DFT results

compound  space group  method  result
tetragonal PtFr₄S  P4/mmm, #123  DFT-r2SCAN  mean electron effective mass 0.34 m_e
cubic Cs₂SCl₆  Fm3̄m, #225  r²SCAN+rVV10 shifted to the HSE06 gap  refractive index at long wavelengths 2.11; electronic permittivity 4.47; refractive index at 589 nm 2.28; Abbe number 7.7; onset of direct absorption at 1 per μm 3.14 eV; computed onset above band gap 0.21 eV
monoclinic ErBa₂Cl₇  P2₁/c, #14  r²SCAN+rVV10 shifted to the HSE06 gap  refractive index at long wavelengths 1.80; electronic permittivity 3.23; refractive index at 589 nm 1.82; birefringence at long wavelengths 0.017; birefringence at 589 nm 0.019; Abbe number 45
cubic AgPd₇  Fm3̄m, #225  DFT-r2SCAN  mean Bader charge (Pd) -0.02 e; mean Bader charge (Ag) 0.17 e